Relaxed structures from a DFT study of a recoiling S atom in WS2; 2H polytype, bonded to 3 W, 150-atom cell at 0 K, at r2SCAN+rVV10's lattice, 31° from pointing at a bonded neighbour, on a line that passes 0.8 Å from the S atom 4.4 Å ahead

They can include metastable forms, forms that only their symmetry keeps from distorting, and reference structures, such as a clean host or a free molecule. Many lattices were held, and may come from another functional. Learned potentials proposed many of the starting structures, and made any amorphous part.

A supercell after a recoil (100 S and 50 W atoms), relaxed in r2SCAN:
150
Lattice="6.3462 5.4959 -12.4532 1.5865 8.2439 12.4532 15.8654 0 0" pbc="T T T"
S 20.788 6.299 -10.773
S 8.023 6.439 -10.758
S 11.16 6.464 -10.775
S 14.312 6.466 -10.799
S 17.514 6.462 -10.818
W 19.172 7.275 -9.286
W 15.913 7.398 -9.265
W 8.001 4.612 -9.192
W 11.163 4.625 -9.222
W 14.327 4.631 -9.241
W 17.496 4.639 -9.234
W 20.701 4.58 -9.171
W 9.593 7.372 -9.194
W 12.739 7.381 -9.213
W 22.309 7.351 -9.203
S 12.753 3.707 -7.675
S 15.907 3.727 -7.675
S 11.178 6.445 -7.65
S 14.353 6.466 -7.685
S 17.517 6.488 -7.703
S 6.419 3.704 -7.608
S 9.595 3.705 -7.645
S 19.056 3.722 -7.636
S 8.009 6.447 -7.638
S 20.7 6.445 -7.645
S 7.89 4.698 -4.659
S 11.11 4.689 -4.702
S 9.495 7.446 -4.747
S 12.702 7.422 -4.664
S 4.747 4.667 -4.579
S 14.292 4.67 -4.609
S 17.459 4.667 -4.572
S 6.346 7.409 -4.625
S 15.878 7.416 -4.59
S 19.046 7.413 -4.578
S 7.952 10.174 -4.615
S 11.083 10.178 -4.617
S 14.284 10.169 -4.591
S 17.46 10.157 -4.581
S 20.627 10.161 -4.589
W 11.036 6.559 -3.192
W 9.495 3.785 -3.141
W 12.672 3.777 -3.081
W 7.997 6.547 -3.131
W 14.261 6.504 -3.057
W 6.375 9.235 -3.054
W 9.517 9.173 -3.111
W 12.664 9.236 -3.07
W 3.176 3.754 -3.006
W 6.349 3.769 -3.04
W 15.861 3.755 -3.024
W 4.779 6.5 -3.026
W 17.456 6.502 -3.017
W 15.864 9.243 -3.027
W 19.05 9.243 -3.019
S 11.005 4.79 -1.653
S 6.366 1.939 -1.467
S 12.667 1.948 -1.502
S 15.851 1.925 -1.456
S 9.523 1.975 -1.52
S 4.78 4.677 -1.459
S 7.985 4.745 -1.541
S 14.245 4.684 -1.499
S 17.445 4.673 -1.456
S 6.446 7.412 -1.508
S 12.587 7.403 -1.543
S 15.842 7.412 -1.473
S 19.058 7.415 -1.457
S 7.98 10.083 -1.497
S 11.062 10.076 -1.502
S 14.251 10.139 -1.481
S 20.655 10.15 -1.473
S 17.454 10.16 -1.464
S 3.177 1.921 -1.442
S 11.882 4.194 0.86
S 13.512 3.269 1.39
S 14.333 6.453 1.633
S 3.259 3.716 1.708
S 6.359 3.732 1.699
S 9.374 3.743 1.665
S 16.111 3.699 1.679
S 4.803 6.473 1.714
S 7.934 6.493 1.723
S 17.521 6.461 1.692
S 11.031 6.615 1.665
S 6.386 9.213 1.716
S 9.535 9.231 1.707
S 12.728 9.222 1.655
S 15.916 9.21 1.656
S 19.091 9.211 1.687
S 8.001 11.924 1.711
S 20.687 11.942 1.694
S 11.155 11.95 1.68
S 14.324 11.959 1.654
S 17.503 11.957 1.657
W 11.02 4.706 3.113
W 14.458 4.611 3.165
W 12.723 7.37 3.187
W 15.904 7.379 3.217
W 11.151 10.127 3.245
W 14.326 10.126 3.212
W 17.493 10.132 3.227
W 4.806 4.639 3.279
W 7.918 4.648 3.281
W 17.557 4.634 3.279
W 6.369 7.395 3.287
W 9.522 7.423 3.287
W 19.078 7.39 3.261
W 7.974 10.125 3.285
W 20.661 10.13 3.263
S 12.717 3.728 4.548
S 14.314 6.437 4.749
S 3.244 3.702 4.839
S 6.376 3.697 4.835
S 9.569 3.721 4.766
S 15.941 3.703 4.806
S 4.782 6.476 4.84
S 11.152 6.456 4.768
S 17.479 6.488 4.813
S 6.369 9.226 4.844
S 9.574 9.235 4.842
S 12.751 9.185 4.77
S 15.9 9.211 4.777
S 19.06 9.227 4.812
S 7.952 6.477 4.855
S 11.096 10.141 7.821
S 14.286 10.16 7.843
S 3.176 7.42 7.889
S 6.337 7.416 7.888
S 9.515 7.407 7.87
S 12.698 7.404 7.862
S 15.877 7.412 7.874
S 4.759 10.161 7.895
S 7.918 10.162 7.871
S 17.461 10.16 7.88
W 1.597 6.487 9.436
W 4.75 6.485 9.441
W 7.929 6.494 9.434
W 11.109 6.497 9.426
W 14.287 6.495 9.427
W 6.348 9.246 9.449
W 15.863 9.249 9.426
W 9.52 9.253 9.414
W 12.689 9.256 9.399
W 3.173 9.245 9.452
S 3.172 7.4 11.008
S 6.345 7.398 11.004
S 9.524 7.421 10.984
S 12.696 7.428 10.976
S 15.868 7.408 10.991

A supercell after a recoil (100 S and 50 W atoms), relaxed in r2SCAN:
150
Lattice="6.3462 5.4959 -12.4532 1.5865 8.2439 12.4532 15.8654 0 0" pbc="T T T"
S 7.974 6.458 -10.847
S 11.164 6.461 -10.847
S 14.342 6.479 -10.823
S 17.497 6.489 -10.803
S 20.656 6.476 -10.826
W 7.977 4.635 -9.268
W 11.156 4.635 -9.271
W 14.328 4.632 -9.275
W 17.499 4.631 -9.273
W 20.668 4.633 -9.272
W 9.568 7.382 -9.296
W 12.741 7.38 -9.271
W 22.259 7.379 -9.277
W 15.905 7.38 -9.224
W 19.092 7.382 -9.229
S 12.749 3.747 -7.7
S 15.915 3.716 -7.716
S 19.081 3.722 -7.711
S 6.383 3.759 -7.689
S 9.569 3.767 -7.686
S 14.308 6.444 -7.702
S 17.501 6.437 -7.689
S 20.689 6.45 -7.707
S 7.988 6.474 -7.729
S 11.146 6.471 -7.727
S 6.364 7.376 -4.804
S 9.554 7.358 -4.787
S 4.793 4.631 -4.668
S 7.975 4.606 -4.739
S 11.17 4.585 -4.727
S 14.37 4.589 -4.683
S 19.11 7.347 -4.665
S 12.774 7.367 -4.732
S 15.968 7.367 -4.666
S 7.939 10.139 -4.707
S 11.17 10.148 -4.703
S 14.364 10.135 -4.659
S 20.695 10.118 -4.658
S 17.524 4.606 -4.63
S 17.526 10.117 -4.631
W 7.912 6.477 -3.262
W 9.564 3.706 -3.157
W 11.152 6.442 -3.206
W 14.36 6.443 -3.156
W 4.888 6.488 -3.161
W 6.401 9.112 -3.174
W 9.544 9.198 -3.208
W 12.753 9.199 -3.158
W 3.241 3.716 -3.063
W 6.401 3.735 -3.122
W 12.76 3.686 -3.145
W 15.932 3.697 -3.077
W 17.533 6.443 -3.083
W 15.935 9.19 -3.092
W 19.126 9.176 -3.095
S 11.159 4.599 -1.652
S 9.442 7.378 -1.741
S 12.771 7.367 -1.662
S 14.319 4.632 -1.561
S 4.877 4.7 -1.55
S 7.969 4.716 -1.612
S 7.966 10.012 -1.586
S 11.135 10.058 -1.587
S 3.241 1.885 -1.49
S 6.411 1.915 -1.523
S 9.571 1.91 -1.535
S 12.746 1.891 -1.526
S 15.922 1.875 -1.496
S 17.515 4.626 -1.509
S 15.922 7.353 -1.544
S 19.186 7.355 -1.548
S 20.741 10.021 -1.545
S 14.32 10.089 -1.546
S 17.529 10.086 -1.522
S 10.925 6.618 0.24
S 3.227 3.73 1.608
S 15.879 3.739 1.644
S 4.836 6.48 1.647
S 17.485 6.477 1.632
S 19.092 9.211 1.623
S 7.982 11.932 1.642
S 14.323 11.938 1.632
S 17.5 11.956 1.616
S 20.673 11.952 1.62
S 6.433 3.747 1.657
S 9.599 3.761 1.738
S 12.7 3.76 1.728
S 14.271 6.481 1.732
S 6.417 9.196 1.679
S 12.722 9.164 1.743
S 15.891 9.201 1.656
S 11.151 11.915 1.655
S 8.031 6.497 1.773
S 9.566 9.156 1.771
S 11.131 6.482 2.095
W 4.805 4.637 3.19
W 17.503 4.635 3.178
W 15.918 7.375 3.23
W 19.087 7.384 3.188
W 14.324 10.137 3.235
W 17.501 10.128 3.185
W 20.669 10.129 3.197
W 7.981 4.638 3.284
W 14.325 4.635 3.263
W 6.383 7.378 3.264
W 7.976 10.141 3.259
W 11.15 10.129 3.283
W 11.152 4.562 3.402
W 12.803 7.419 3.408
W 9.495 7.425 3.455
S 3.218 3.707 4.728
S 19.081 9.215 4.748
S 6.355 3.692 4.77
S 15.949 3.697 4.755
S 4.769 6.453 4.771
S 17.523 6.455 4.754
S 6.361 9.234 4.797
S 15.938 9.225 4.772
S 9.514 3.653 4.871
S 12.8 3.656 4.862
S 7.889 6.437 4.901
S 14.411 6.443 4.867
S 9.545 9.311 4.9
S 12.766 9.294 4.875
S 11.164 6.459 4.954
S 3.22 7.376 7.832
S 6.402 7.381 7.832
S 9.583 7.366 7.837
S 12.762 7.351 7.841
S 15.921 7.362 7.838
S 4.813 10.115 7.845
S 7.977 10.105 7.822
S 11.162 10.08 7.802
S 14.35 10.07 7.807
S 17.521 10.095 7.839
W 1.633 6.431 9.379
W 4.811 6.442 9.369
W 11.172 6.442 9.395
W 14.351 6.429 9.397
W 7.991 6.45 9.381
W 3.235 9.193 9.408
W 6.403 9.205 9.399
W 9.575 9.204 9.383
W 12.752 9.192 9.381
W 15.928 9.186 9.397
S 3.228 7.333 10.948
S 6.397 7.353 10.944
S 9.576 7.367 10.947
S 15.93 7.345 10.96
S 12.759 7.357 10.955
